Simulation summary

We ran DFT (r2SCAN) on an O atom (bonded to 1 In, 1 Ga and 1 Zn; 3.91 Å from the defect) (the lower in coupling of 2 such) at an O vacancy (charge +2; the missing O was bonded to 2 In and 1 Zn; nearest metals In at 2.2 Å, Zn at 2.5 Å, Ga at 2.9 Å, In at 3.4 Å and Zn at 3.5 Å) in a-InGaZnO₄ obtained at a quenching rate of 3 K ps⁻¹ (remark: such values missed their lab check; a learned potential made the glass) and found that its ¹⁷O NMR quadrupolar coupling parameter C_Q is 4.81 MHz and its asymmetry η_Q of the quadrupole coupling tensor is 0.35.
When an O atom (bonded to 2 In and 2 Zn; 3.38 Å from the defect) at interstitial H (charge +1; as a hydroxyl; nearest metals Ga at 2.4 Å, Zn at 2.5 Å, Zn at 2.6 Å, Zn at 3.1 Å and Ga at 3.2 Å) in amorphous phase of In-Ga-Zn-O with 5:1:3 cation stoichiometry is calculated with HSE06 on r²SCAN geometries (remark: such values missed their lab check; a learned potential made the glass; includes a lasting rearrangement of the glass), the ¹⁷O NMR quadrupolar coupling parameter C_Q is 2.76 MHz.